DFT results

gaseous GeCl3(hmds), hmds: bis(trimethylsilyl)amido; PBE0-D3(BJ); Ge-Cl internuclear separation (center-ligand): 2.133 angstrom; Ge-N internuclear separation (center-ligand): 1.794 angstrom; central Ge atomic charge from intrinsic atomic orbitals: 1.10 e; Q_Bader of the central Ge: 2.04 e
amorphous InGaZnO_x (In/Ga/Zn molar ratio 2/1/2), H atom (neighbours Ga at 1.69 Å (which has 4 O), In at 1.94 Å (6 O); nearest O at 2.27 and 2.54 Å) at interstitial H (charge -1; as H on metal; nearest metals Ga at 1.7 Å, In at 1.9 Å, In at 3.0 Å, Ga at 3.0 Å and In at 3.2 Å); HSE06 on r2SCAN geometries (remark: such values missed their lab check, which had only other elements; a learned potential made the glass; usually not the lowest form at this charge); nuclear quadrupole coupling constant C_Q of ²H: 0.051 MHz; asymmetry parameter of the nuclear quadrupole interaction: 0.58
gas-phase dissociative ionization e⁻ + GeCl3(NMe2) → GeCl2(NMe2) + Cl⁺ + 2 e⁻; PBE0-D3(BJ)//ωB97X-D3(BJ) (remark: not checked against measurements); 0 K thermochemical threshold energy: 16.66 eV
an N dangling bond (backed by three Ga) near the interface of Al2O3 on GaN(0001), 1.1 Å into the GaN from interface 2, the N face, (000-1), of GaN against Al2O3, total charge +1, reaction: among the atoms of N-H + H on an anion, a step that breaks N-H, Al-O, Al-O, Al-O and O-H and forms N-H, Al-O, O-Al, Al-O and O-H; r2SCAN meta-GGA (remark: one path at one site in one model; not checked against measurements); ΔE = E_final − E_initial: -0.28 eV
tetragonal SrTiO3 in I4/mcm, Mg on Ti's site, charge -1, spin 1/2, about C1 symmetry; r2SCAN on HSE06 geometries (remark: this charge is never the stable one; some of the distortion may be the host's own); total spin population on the Mg atoms: 0.00 electrons; total spin population on the O atoms: 1.07 electrons; total spin population on the Sr atoms: -0.01 electrons; total spin population on the Ti atoms: -0.06 electrons
the reaction Si(CH3)3(OC(CH3)(CHC(CH3)(O)))* → acac* + Si(CH3)3* on Ru(0001), acac: acetylacetonate; harmonic transition-state theory on rev-vdW-DF2 (remark: this method missed its lab check on barriers); log10 k_fwd (s⁻¹) at 200 °C: 1.9; log10 k_fwd (s⁻¹) at 300 °C: 3.6; log10 k_fwd (s⁻¹) at 400 °C: 4.8; common logarithm of the rate constant of the back reaction in s⁻¹ per site, at 300 °C and unit coverages: 2.8; log10 of the reactive sticking coefficient at 300 °C: 0.0
amorphous HfO2 with 6.7 OH per nm², reaction Ru(tmm)(CO)3 → Ru(tmm)(CO)2* + CO (Ru(tmm)(CO)3 = tricarbonyl(trimethylenemethane)ruthenium) at a full inhibitor layer of butylphosphonic acid (bound by BuPO3H2 + OH* → PC4H10O3* + H2O; 3.3 per nm²), less one molecule per cell,, 1.19 nm² cell, gas at 10 Pa; transition-state theory on rev-vdW-DF2//r2SCAN+rVV10 (remark: not checked against measurements; an unconfirmed saddle; one patch of a glass that a learned potential made; with estimated vibrations); log10 of the net turnover frequency in s⁻¹ at 150 °C, neglecting competing reactions: -18.2; log10 of the net turnover frequency in s⁻¹ at 250 °C, neglecting competing reactions: -14.8; log10 of the net turnover frequency in s⁻¹ at 350 °C, neglecting competing reactions: -12.5
gas-phase reaction TeMe(OSiMe3) → TeMe + OSiMe3; PBE0-D3(BJ) (remark: not checked against measurements; spin-orbit coupling is treated only roughly); BDE_298: 260.3 kJ/mol; reaction entropy change at 298 K, 1 bar: 166 J/(mol K)